Crystal; Case; Method; Shortest H-Ru distance (adsorbate H, surface Ru) [angstrom]
atomic H adsorbed on Ru(0001) precovered with 7.9 O per nm²; 1.02 nm² cell; rev-vdW-DF2; 1.89